{"formula": "Bi2ClO4Sm", "sg": "P4/mmm, tetragonal", "case": "S_{Cl} center, 1 out of 4", "xc": "PBEsol", "substitutional energy [eV]": 1.99}
{"formula": "magnesium metasilicate post-perovskite", "case": "Be_{Mg} center, 1 out of 6", "xc": "LDA", "remark": "doubtful: it includes the strain energy of another functional's geometry", "substitutional energy [eV]": 1.09}
{"formula": "intermetallic VAu6Cu", "sg": "Pmmm, orthorhombic", "case": "Zn_{Cu} center, 1 out of 4", "xc": "HSE06", "remark": "doubtful: it includes the strain energy of another functional's geometry", "substitutional energy [eV]": -0.51}
{"formula": "indium vanadate-III", "case": "Al_{V} center, 1 out of 6", "xc": "HSE06", "remark": "doubtful: two programs disagree under PBEsol", "substitutional energy [eV]": 4.01}
{"formula": "hafnium zirconium nitride HfZr3N2", "sg": "Amm2, orthorhombic", "case": "C_{N} center (next to 1 Hf and 5 Zr), 1 out of 8", "xc": "HSE06", "substitutional energy [eV]": 1.77}
{"formula": "monocalcium aluminate", "sg": "P2_1/m, monoclinic", "case": "Re_{Al} center (site 1 of 2), 1 out of 8", "xc": "MACE-MPA-0 (machine-learned potential)", "substitutional energy [eV]": 7.10}
{"formula": "Y3Ir2AgIn3", "sg": "P31m", "case": "Pd substituting for Ir, 1 in 6", "xc": "LDA", "remark": "doubtful: it includes the strain energy of another functional's geometry", "substitutional energy [eV]": -0.64}
{"formula": "intermetallic Mn2Al", "sg": "I4/mmm, tetragonal", "case": "Mg_{Mn} center, 1 out of 18", "xc": "LDA", "remark": "doubtful: it includes the strain energy of another functional's geometry", "substitutional energy [eV]": 2.45}
{"formula": "intermetallic CaNi3Al2", "sg": "P6/mmm, hexagonal", "case": "Zr_{Ca} center, 1 out of 6", "xc": "r²SCAN+rVV10", "substitutional energy [eV]": -0.27}
{"formula": "HfSe3", "sg": "P21/m", "case": "Ag substituting for Se (site 2 of 3), 1 in 24", "xc": "rev-vdW-DF2", "remark": "doubtful: it includes the strain energy of another functional's geometry", "substitutional energy [eV]": 0.43}
{"formula": "intermetallic ZrNiCuAl", "sg": "P-6m2, hexagonal", "case": "Na_{Zr} center (8-fold site), 1 out of 8", "xc": "PET-OMat-S (machine-learned potential)", "substitutional energy [eV]": 2.25}
{"formula": "zinc tin selenide Zn2SnSe4", "sg": "I-4, tetragonal", "case": "In_{Sn} center, 1 out of 5", "xc": "PET-OMat-S (machine-learned potential)", "substitutional energy [eV]": 0.12}